{"formula": "rhombohedral Ta₃V₆Hg₂B₁₆(0001) surface", "sg": "R3̄m, #166", "xc": "the study of adsorption in HSE06+D4 (starting from r2SCAN's structures)", "adsorption energy of O by HSE06+D4 [eV]": 2.47}